1. (Mg, Si) co-doped layered hexagonal Al0.67Sc0.33N with 2.08% Mg and 2.08% Si on the cation sites, layers held flat, no applied stress, one SQS realization with cell contents Al30Sc16SiMgN48: r2SCAN+rVV10 (remark: the same calculation in HSE06 missed its lab check) theoretical band gap (counting any defect levels) 2.04 eV
2. α-quartz SiO2(0001) with 9.7 geminal OH groups per nm², etch step (*O)2Si(OH)2 + HF(g) + NH3(g) → (*O)2SiF(OH) + H2O(g) + NH3(g) (HF replacing OH, with NH3 as the proton's relay), 1.44 nm^2 surface supercell: ωB97M-V//r2SCAN+rVV10 (remark: r2SCAN+rVV10 missed its lab check on barriers; a barrierless path may exist; a higher saddle may lie on the way; the saddle covers only a later part of the step; the saddle covers only part of the step; the saddle may be that of another motion) reverse barrier (from the adsorbed products) 0.37 eV
3. the reaction NO* → N* + O* on Al/Cu-terminated η2-CuAl(001) (axes b < c < a): harmonic transition-state theory on r2SCAN+rVV10//rev-vdW-DF2 (remark: the same calculation in rev-vdW-DF2 missed its lab check on barriers) log10 of the forward rate constant in s⁻¹ (200 °C) 11.0, log10 of the forward rate constant in s⁻¹ (300 °C) 11.4, log10 of the forward rate constant in s⁻¹ (400 °C) 11.6, log10 of the backward rate constant in s⁻¹ (300 °C, per site at unit coverages) -11.2
4. ferroelectric orthorhombic HfO2, nitrogen on the oxygen site neighboring carbon on the oxygen site, 0 charge state, spin-1/2, at O sites with 4 and 4 Hf neighbors at average distances of 2.18 and 2.18 Å respectively, near-C1 symmetry: r2SCAN on HSE06 geometries (remark: the electron may be partly the host's own) net spin on all the C atoms 0.55 electrons, net spin on all the Hf atoms 0.16 electrons, net spin on all the N atoms 0.15 electrons, net spin on all the O atoms 0.14 electrons
5. hydroxylated bixbyite In2O3(111) surface with 3.4 bridging OH/nm², band of the bend of OH bonded to Hf and In (mixed with the Hf-O stretch of OH bonded to Hf and In; the lower in wavenumber of 2 such; one mode per cell) at the reacting site after the step O-H* + HfCl4 → O-HfCl3* + HCl, supercell cross-section 1.8 nm²: r2SCAN+rVV10 (remark: the product may have lower forms) share of the named motion in the band 65 %
6. Al(CH3)3* → Al(CH3)2* + CH3* on Ta-precovered, Al-terminated Al3Ta(110) (17.9 Ta/nm²), cell cross-section 1.4 nm^2: harmonic transition-state theory on RPBE//rev-vdW-DF2 (remark: no saddle, as the path falls straight to the products) log10 of the backward rate constant in s⁻¹ (300 °C, per site at unit coverages) 3.2, log10 of the reaction probability per collision from the gas (300 °C) 0.0
7. untwisted (0°) GaS bilayer with AbbA BccB interlayer registry, +2% equibiaxial strain, bottom-up stacking notation, uppercase anions: optB86b-vdW (remark: not checked against measurements) interlayer spacing between the facing atomic planes 3.095 Å, electrostatic potential step (vacuum above minus below) -10.3 mV, interlayer shear mode of rigid layers 16.9 cm-1, interlayer breathing mode of rigid layers 30.6 cm-1, mean electrostatic potential at the upper layer's atoms minus the lower's -10.5 mV
8. acetic acid adsorbed on InP(100)-(2×2), ending in P dimers with one H each, not dissociated, surface concentration 0.72E14 cm-2: r2SCAN+rVV10 deformation energy of the surface 0.06 eV, deformation energy of the adsorbate 0.06 eV, interaction energy of the deformed adsorbate and surface -0.88 eV, nonlocal dispersion term of the adsorption energy -0.22 eV
9. ZrN (space group Fm-3m), compressed along the [110] axis, cell otherwise free to relax: PBEsol (remark: past the first instability in r2SCAN) true compressive stress (at 22% compressive strain) 118.0 GPa, true compressive stress (at 24% compressive strain) 129.0 GPa, true compressive stress (at 26% compressive strain) 139.9 GPa, true compressive stress (at 28% compressive strain) 148.9 GPa, true compressive stress (at 29% compressive strain) 152.5 GPa, true compressive stress (at 30% compressive strain) 162.6 GPa
10. Mg substituting for one Sc atom at a depth of 2.6 Å in Sc-terminated ScSi(010), c shortest, b longest axis (c < a < b): BEEF-vdW on rescaled rev-vdW-DF2 geometries (remark: the same calculation in rev-vdW-DF2 missed its lab check on pure metals; run without spin, though it may be magnetic) substitution energy (Mg taken from solid Mg, Sc returned to solid Sc) 1.75 eV
11. Ni(111) whose terrace holds 1.2 Br atoms per nm², etch step *Ni + *Br → NiBr(g) (the Ni is an adatom, and takes Br from the terrace), 0.83 nm^2 surface supercell: transition-state theory on RPBE//r2SCAN+rVV10 (remark: not checked against measurements; the products lie above the transition state) log10 of the rate constant of crossing the barrier in s⁻¹ (25 °C) 10.1, log10 of the rate constant of crossing the barrier in s⁻¹ (250 °C) 11.3, log10 of the rate constant of crossing the barrier in s⁻¹ (600 °C) 11.9
12. 6-cation-layer rutile (P42/mnm) TiO2(110) slab in vacuum, 2×1, no adsorbates, 2 In_Ti + 1 V_O / 38 Å², dopants in the outermost cation layer: PBEsol on r2SCAN+rVV10 geometries (remark: the same calculation in r2SCAN+rVV10 missed its lab check) segregation energy from the film's middle (negative if favorable) -0.413 eV per In
13. AlH(CH3)2* → Al(CH3)2* + H* on Al/Rh-terminated RhAl(110) with 7.9 preadsorbed CH3 per nm², cell cross-section 1.01 nm^2: RPBE//rev-vdW-DF2 (remark: the surface itself rearranges; the layer rearranges into a higher form than its reference, and a lower one may exist) activation barrier from the adsorbed reactant 1.17 eV, reverse activation barrier from the separately adsorbed products 0.54 eV
14. adsorbate-free Rh(111), P atom (bonded to 3 Cl, and to Rh of the surface) of intact adsorbed PCl3, surface coverage 1.01 nm⁻²: r2SCAN ΔSCF on r2SCAN+rVV10 geometries (remark: not checked against measurements; at best metastable, as a reacted form is lower) core-level P 2p3/2 binding-energy shift (relative to P bonded to 3 Cl in gaseous PCl3, after adding the adsorbate-free surface's work function) -2.74 eV, initial-state part of the P 2p3/2 shift (relative to P bonded to 3 Cl in gaseous PCl3, after adding the adsorbate-free surface's work function) 0.86 eV, final-state (screening) part of the P 2p3/2 shift (relative to P bonded to 3 Cl in gaseous PCl3, after adding the adsorbate-free surface's work function) -3.60 eV
15. amorphous oxide of Ga and Zn in the atomic ratio 1:5, O atom (bonded to 4 Zn; 3.81 Å from the defect) at interstitial H (charge -1; as a hydroxyl; nearest metals Zn at 2.3 Å, Zn at 2.5 Å, Zn at 2.8 Å, Zn at 3.0 Å and Zn at 3.4 Å): LAK on r2SCAN geometries (remark: such values missed their lab check; a learned potential made the glass; metals trap two of the electrons, and in HSE06 such forms are almost never as stable as charge +1; includes a lasting rearrangement of the glass) quadrupole coupling C_Q of ¹⁷O 4.79 MHz
16. amorphous In-Ga-Zn-O (In:Ga:Zn = 4:1:1), In atom (with a share of the trapped electrons; neighbours O at 2.17, 2.20, 2.23 and 2.37 Å; nearest metal In at 2.81 Å; 2.63 Å from the defect) at interstitial H (charge -1; as a hydroxyl; nearest metals In at 2.6 Å, In at 2.6 Å, In at 2.7 Å, Ga at 3.1 Å and In at 3.1 Å): r2SCAN (remark: such values missed their lab check, which had only other elements; a learned potential made the glass; metals trap two of the electrons, and in HSE06 such forms are almost never as stable as charge +1; includes a lasting rearrangement of the glass) quadrupole coupling C_Q of ¹¹⁵In -266 MHz, field-gradient asymmetry η 0.73
17. sinoite (Si2N2O), aluminum on the silicon site neighboring aluminum on the silicon site, charge 0, spin 1, about C1 symmetry, nucleus: N with 1 Si at 1.73 Å and 2 Al at 1.86 to 1.87 Å, with the most spin: HSE06 isotropic ¹⁴N hyperfine coupling a 11.8 MHz, axial ¹⁴N hyperfine coupling b (A∥ = a + 2b) 19.0 MHz, quadrupole coupling eQVzz/h of ¹⁴N 5.47 MHz, field-gradient asymmetry η 0.30, net spin on the atom (in its Voronoi cell) 0.836 electrons, net s spin on the atom (in its PAW sphere) 0.019 electrons
18. the reaction (CH3)2NNH2* → CH3N(CH2)NH2* + H* on Ru(0001) precovered with 1.3 cod per nm², 1.59 nm² cell, cod: 1,5-cyclooctadiene: rev-vdW-DF2 (remark: this method missed its lab check on clean surfaces' barriers; the clean surface's cell may differ in width) energy of the transition state less that on the clean surface, both relative to the gas 0.46 eV
19. amorphous oxide of In and Ga in the atomic ratio 1:2, In atom (bonded to 6 O; 3.32 Å from the defect) at an O vacancy (charge +2; the missing O was bonded to 1 In and 2 Ga; nearest metals Ga at 1.8 Å, In at 2.1 Å, Ga at 2.6 Å, Ga at 3.2 Å and In at 3.3 Å): HSE06 on r2SCAN geometries (remark: such values missed their lab check, which had only other elements; a learned potential made the glass; includes a lasting rearrangement of the glass) quadrupole coupling C_Q of ¹¹⁵In 214 MHz
20. O-deficient site (V_O) with added S close to the a-Al2O3/a-SiO2 interface, in the amorphous Al2O3, 0.6 Å away from interface 1: HSE06 (remark: one site in one model) net spin moment (charge state +1) 1 μB, length of the S atom's shortest bond, to Si (charge state +1) 2.121 Å, intrinsic atomic orbital (IAO) charge of the S atom (charge state +1) -0.02 e, largest Hirshfeld spin of one atom, on S (charge state +1) 0.67 μB
21. wet chemical oxidation of the Si-Si bond of Si(SiH3)2(OH)-SiH3 (Si cluster model) with aqueous H2O2, stepwise oxidative pathway, 1 M etchant, 4 added explicit waters: PBE0-D3(BJ)/SMD//B3LYP-D4 (remark: this method missed its lab check) Gibbs energy of the reactant complex relative to the separated reactants (25 °C) 12.9 kJ/mol, Gibbs energy of the intermediate relative to the separated reactants (adduct, 25 °C) 74.7 kJ/mol, Gibbs energy of the second transition state relative to the separated reactants (Si-O forms, Si-Si breaks, O-O breaks and H transfer, 25 °C) 80.7 kJ/mol, Gibbs energy of the product complex relative to the separated reactants (25 °C) -476.2 kJ/mol
22. Si3Ge (P-4m2) with Tl on 6.25% of the Ge sites (7.5×10²⁰ cm⁻³), ordered alloy, periodic array of neutral dopants, at the undoped r2SCAN lattice, no spin-orbit coupling: LAK on r2SCAN geometries (remark: not checked against measurements; the mass is rough, as the band is strongly mixed) band velocity relative to the undoped band's (corrected for the array's band folding, at the Fermi surface) 0.96
23. Si–Si oxidation by ClO⁻(aq) in silicon modeled as the SiH(OH)2-SiH3 cluster, stepwise oxidative pathway, 1 M etchant, 3 added explicit waters: ωB97M-V/C-PCM//B3LYP-D4 (remark: this method missed its lab check; only the oxidant's O transfer was searched, and its Cl transfer may be much faster) Gibbs energy barrier at 25 °C (largest rise from the reactants or any minimum reached first) 34.5 kJ/mol, log10 of the Eyring rate per bond in s⁻¹ (25 °C, 1 mol/L of etchant) 6.8
24. 3C-SiC (space group F-43m), tin–vacancy pair moving on the silicon sublattice, path: the lowest for long-range travel, charge +1: HSE06 (remark: not checked against measurements) lowest principal value of the saddle's elastic dipole less the ground state's orientation average (positive if it expands the crystal) 5.9 eV, middle principal value of the saddle's elastic dipole less the ground state's orientation average (positive if it expands the crystal) 14.8 eV, highest principal value of the saddle's elastic dipole less the ground state's orientation average (positive if it expands the crystal) 35.9 eV